Si(111), with one H on each top Si atom, reaction Si-H* + SiMe3(NMe2) → Si-SiMe3* + HNMe2 (ligand exchange on a hydrogen-ended surface), 1.15 nm² cell; r2SCAN+rVV10 (remark: not checked against measurements); Ea from the adsorbed state: 1.46 eV; saddle-point energy relative to the separated reactants: 1.08 eV; activation energy of the reverse reaction starting from the adsorbed products: 1.23 eV; overall barrier height, largest energy difference between any state and a later, higher one, counting desorption: 1.46 eV
amorphous SiO2 with 4.1 OH per nm², etch step (*O)2SiF2 + HF(g) → (*O)SiF3 + *OH (HF breaking the Si-O back bond; once the site has reacted with 1 HF), at a site where one Si atom starts bonded to F at 1.57, F at 1.57, O at 1.61, O at 1.61 Å, 1.45 nm² cell; ωB97M-V//r2SCAN+rVV10 with a CCSD(T) cluster correction (remark: r2SCAN+rVV10 missed its lab check on barriers; one patch of a glass that a learned potential made; one site of one small amorphous model; the surface is metastable, as it has a lower form); Ea from the adsorbed state: 1.63 eV; transition-state energy vs. reactants at infinite separation: 0.98 eV; Ea,rev: 1.49 eV